Q: What does r2SCAN0 give for Rb6AuCuO2 (space group P-6m2) (on the lattice of Cs6AuCuO2)?
A: The calculated band gap is 2.82 eV.

Task: estimate the GW (G0W0 from PBE) result for Zn2SSe (space group P-4m2) (+3% biaxial strain in the (100) plane).
Answer: calculated band gap 2.12 eV

Q: What does DFT-r2SCAN give for cristobalite SiO2 (space group P41212)?
A: The calculated band gap is 6.33 eV.
Experimentally, SiO2 (quartz, P3121) has a band gap of 9.0 eV (approximate).

Task: estimate the DFT (LDA) result for a sheet of Ge2SeTe.
Answer: calculated band gap 0.65 eV

Q: What does B3LYP give for ZnSnS2 (space group P-6m2)?
A: The calculated band gap is 1.42 eV.

Q: What does DFT-HSE06 give for MgZnO2 (space group P3m1) (P3m1 order with 17% unlike pairs)?
A: The calculated band gap is 3.25 eV.
Experiment gives Mg0.5Zn0.5O (alloy) a band gap of 4.5 eV (film).

Q: What does GW (G0W0 from PBE) give for Na3Cu5O4 (space group Cm)?
A: The calculated band gap is 1.90 eV.

Q: What does DFT-PBEsol give for Sc3AlN4 (space group P3m1) (on the lattice of In3AlN4)?
A: The calculated band gap is 2.81 eV.

Task: estimate the DFT-PBE result for Co4MgGe (space group P-6m2) (at 5 GPa).
Answer: calculated band gap 0.00 eV

Task: estimate the HSE06@PBE result for zinc-blende InP (space group F-43m) (-1% biaxial strain in the (001) plane).
Answer: calculated band gap 1.13 eV
When unstrained InP (cubic (-43m), F-43m) is measured, the band gap is 1.35 eV.

Task: estimate the DFT-r2SCAN result for PtAsCu6 (space group Fm-3m) (on the lattice of PdPtCu6).
Answer: calculated band gap 0.00 eV

Task: estimate the MS2 result for Ga2InAlP4 (space group P3m1).
Answer: calculated band gap 1.38 eV